First-principles data

PBEsol gives O8 Si3 Ti1 (#156) a calculated band gap of 4.3 eV.